Crystal	Space group	Method	Atomic volume [Å³/atom]
InGaSbP	R3m	PET-MAD-S 1.6 (machine-learned potential)	27.4